| crystal | symmetry | case | theory | remark | result |
|---|---|---|---|---|---|
| Zn2HgSeTe2 | Imm2 | +0.5% uniaxial deformation along [010] | HSE | - | atomic volume 29.1 A^3/atom |
| In2ScYN4 | P4mm | (001) in-plane biaxial strain of -2% | HSE | without LO-TO splitting | highest phonon wavenumber at q = 0 (without LO–TO splitting) 614 cm-1 |